First-principles data

formula & space group & theory & Θ_D (elastic) [K] \\
\hline
Ir5Ni & #65 & DFT-PBEsol & 422.6 \\